Calculated properties

When CdSn3S3Te (space group R3m) is calculated with N12, the electron effective mass is 0.74 m_e.
When CaBiSe2Br (space group C2/m) (+1.5% biaxial strain in the (001) plane, other dimensions held) is calculated with N12, the electron effective mass is 0.29 m_e.
We ran DFT-HSE06 on Ta2O5 (space group C2/m) (+0.8% uniaxial strain along [001]) and found that its electron effective mass is 0.72 m_e.
When C18H8N4O2 (space group C2/m) (at 1.5 GPa) is calculated with r²SCAN+D3(BJ) (remark: doubtful), the electron effective mass is 1.33 m_e.
We ran PBEsol+D3 on Mg2CdZnO4 (space group Pm) and found that its electron effective mass is 0.24 m_e.
We ran TASK on Na2LiSbSe4 (space group I-4) (on the lattice of Na2LiPSe4) and found that its electron effective mass is 0.69 m_e.
We ran HSE06+D3(BJ) on C5H10N10O2 (space group P-1) and found that its electron effective mass is 5.49 m_e.
When BAl2N2As (space group P3m1) is calculated with AM05, the electron effective mass is 0.27 m_e.
We ran DFT-HSE06 on Al7PAs2Sb4 (space group R3m) (at 6 GPa) and found that its electron effective mass is 0.33 m_e.
We ran r²SCAN+D3(BJ) on C22H14N2 (space group P2_1/c) (at 4 GPa) and found that its electron effective mass is 1.14 m_e.
When LaSH (space group P-6m2) (at 6 GPa) is calculated with TASK, the electron effective mass is 0.42 m_e.
When SnSb2O6 (space group P-31m) is calculated with DFT (LDA), the electron effective mass is 0.36 m_e.